First-principles data

Formula; Space group; System; Functional; Remark; Theoretical electronic band gap [eV]
PtNi3; R-3m; -; HSE12s; doubtful: the cell isn't fully relaxed; 0.00
MnAlSn; #107; -; HSE06 hybrid DFT; -; 1.78
KBiSTe; #160; -; DFT (PBEsol); -; 1.40
LaZnSbN; R3m; on the lattice of LaZnAsN; DFT (PBEsol); -; 0.00
Mo2Ru2CN; #6; -; HISS; -; 0.00
YAl2N3; #44; -; HSEsol; -; 2.89
InAl4N2As3; #119; with the lattice vectors of GaAl4N2As3; M06-SX; -; 0.00
Cd3In2GaP3Se3; #8; +1.6% biaxial (010) strain at constant perpendicular cell length; DD-r2SCANH; -; 1.39